Simulation summary

When a vacuum-separated ZrO2 (101) slab containing 8 cation planes and constructed from the non-centrosymmetric orthorhombic structure (space group Pca2_1) (c as the polar axis, uptake of 3 NH3 per surface in a 37 Å² cell) is calculated with r2SCAN+rVV10 (remark: not checked against measurements; the bare film is only metastable; it may have no barrier to the lower form; sensitive to the arrangement of H; only metastable), the ionization potential change ΔI compared with the bare slab (bulk valence band top to vacuum level, both faces averaged) is -2.00 eV.

When a vacuum-separated HfO2 (011) slab containing 8 cation planes and constructed from the non-centrosymmetric orthorhombic structure (space group Pca2_1) (polar axis: c, biaxial strain: -3%, adsorbates per 35 Å² cell: 1 OH⁻ (positive face) + 1 H⁺ (negative face)) is calculated with HSE06 on r2SCAN+rVV10 geometries (remark: not checked against measurements; the bare film is only metastable; it may have no barrier to the lower form; sensitive to the arrangement of H; only metastable), the ionization potential change ΔI compared with the bare slab (bulk valence band top to vacuum level, both faces averaged) is -0.50 eV.